Computed values

GaSnBr3 (space group #161) / r2SCAN+rVV10 / electron density-of-states effective mass 3.8 mₑ / CB effective density of states at 300 K 1.8e+20 per cm³ / energy difference between the first and second conduction bands 0.00 eV / hole effective mass 1.3 mₑ / DOS effective mass m*_DOS (holes) 1.5 mₑ / VB effective density of states at 300 K 4.7e+19 per cm³
AcSbS3 (space group P21/m) / r2SCAN+rVV10 / electron density-of-states effective mass 0.55 mₑ / CB effective density of states at 300 K 1e+19 per cm³ / energy difference between the first and second conduction bands 0.34 eV / hole effective mass 0.91 mₑ / DOS effective mass m*_DOS (holes) 1.9 mₑ / VB effective density of states at 300 K 6.8e+19 per cm³
CaSnI (space group #166) / r2SCAN+rVV10 / electron density-of-states effective mass 2.9 mₑ / CB effective density of states at 300 K 1.2e+20 per cm³ / energy difference between the first and second conduction bands 0.62 eV / hole effective mass 0.50 mₑ / DOS effective mass m*_DOS (holes) 0.50 mₑ / VB effective density of states at 300 K 8.8e+18 per cm³
KMgBr2Cl (space group #11) / r2SCAN+rVV10 / electron density-of-states effective mass 0.36 mₑ / CB effective density of states at 300 K 5.4e+18 per cm³ / energy difference between the first and second conduction bands 0.86 eV / hole effective mass 4.3 mₑ / DOS effective mass m*_DOS (holes) 8.1 mₑ / VB effective density of states at 300 K 5.8e+20 per cm³
Ni4Ta2O9 (space group #165) / r2SCAN+U / electron density-of-states effective mass 11 mₑ / CB effective density of states at 300 K 9.3e+20 per cm³ / E(next same-spin CB) − E(lowest CB) 0.00 eV / hole effective mass 7.0 mₑ / DOS effective mass m*_DOS (holes) 7.9 mₑ / VB effective density of states at 300 K 5.6e+20 per cm³
Cs3KIn2Cl6 (space group C2/m) / r2SCAN+rVV10 / electron density-of-states effective mass 0.68 mₑ / CB effective density of states at 300 K 1.4e+19 per cm³ / energy difference between the first and second conduction bands 1.03 eV / hole effective mass 3.6 mₑ / DOS effective mass m*_DOS (holes) 5.1 mₑ / VB effective density of states at 300 K 2.9e+20 per cm³
Na6Si2Se7 (space group C2/c) / r2SCAN+rVV10 / electron density-of-states effective mass 0.30 mₑ / CB effective density of states at 300 K 4e+18 per cm³ / energy difference between the first and second conduction bands 0.38 eV / hole effective mass 4.6 mₑ / DOS effective mass m*_DOS (holes) 6.5 mₑ / VB effective density of states at 300 K 4.1e+20 per cm³
BaAlPaO5 (space group #15) / r2SCAN meta-GGA / electron density-of-states effective mass 20 mₑ / CB effective density of states at 300 K 2.3e+21 per cm³ / energy difference between the first and second conduction bands 0.00 eV / hole effective mass 3.6 mₑ / DOS effective mass m*_DOS (holes) 5.5 mₑ / VB effective density of states at 300 K 3.2e+20 per cm³
Na2TlPuBr8 (space group #10) / r2SCAN+rVV10 / electron density-of-states effective mass 0.71 mₑ / CB effective density of states at 300 K 1.5e+19 per cm³ / E(next same-spin CB) − E(lowest CB) 0.57 eV / DOS effective mass m*_DOS (holes) 20 mₑ / VB effective density of states at 300 K 2.2e+21 per cm³ / separation of the two highest valence bands in the VBM spin channel 0.10 eV
Cs3Pr2HoSe6 (space group #12) / r2SCAN+rVV10 / electron density-of-states effective mass 1.2 mₑ / CB effective density of states at 300 K 3.3e+19 per cm³ / energy difference between the first and second conduction bands 0.45 eV / hole effective mass 0.83 mₑ / DOS effective mass m*_DOS (holes) 1.5 mₑ / VB effective density of states at 300 K 4.7e+19 per cm³
C12H12FN5O3 (space group #2) / r2SCAN+rVV10 / electron density-of-states effective mass 9.1 mₑ / CB effective density of states at 300 K 6.9e+20 per cm³ / energy difference between the first and second conduction bands 0.00 eV / hole effective mass 8.1 mₑ / DOS effective mass m*_DOS (holes) 6.3 mₑ / VB effective density of states at 300 K 3.9e+20 per cm³
Ba2In2O5 (space group Pmm2) / r2SCAN meta-GGA / electron density-of-states effective mass 0.28 mₑ / CB effective density of states at 300 K 3.7e+18 per cm³ / energy difference between the first and second conduction bands 2.70 eV / hole effective mass 0.69 mₑ / DOS effective mass m*_DOS (holes) 1.7 mₑ / VB effective density of states at 300 K 5.6e+19 per cm³
C5H8ClN5O6 (space group #2) / r2SCAN+rVV10 / electron density-of-states effective mass 5.6 mₑ / CB effective density of states at 300 K 3.4e+20 per cm³ / energy difference between the first and second conduction bands 0.10 eV / hole effective mass 6.1 mₑ / DOS effective mass m*_DOS (holes) 6.2 mₑ / VB effective density of states at 300 K 3.9e+20 per cm³
C9H4Cl3IO (space group #2) / r2SCAN+rVV10 / electron density-of-states effective mass 3.6 mₑ / CB effective density of states at 300 K 1.7e+20 per cm³ / energy difference between the first and second conduction bands 0.05 eV / hole effective mass 3.5 mₑ / DOS effective mass m*_DOS (holes) 3.3 mₑ / VB effective density of states at 300 K 1.5e+20 per cm³
CsCaInCl6 (space group #149) / r2SCAN+rVV10 / electron density-of-states effective mass 0.90 mₑ / CB effective density of states at 300 K 2.1e+19 per cm³ / energy difference between the first and second conduction bands 2.43 eV / hole effective mass 22 mₑ / DOS effective mass m*_DOS (holes) 25 mₑ / VB effective density of states at 300 K 3.2e+21 per cm³
FrY(BH4)4 (space group #88) / r2SCAN meta-GGA / electron density-of-states effective mass 4.9 mₑ / CB effective density of states at 300 K 2.7e+20 per cm³ / energy difference between the first and second conduction bands 0.00 eV / hole effective mass 10 mₑ / DOS effective mass m*_DOS (holes) 12 mₑ / VB effective density of states at 300 K 1.1e+21 per cm³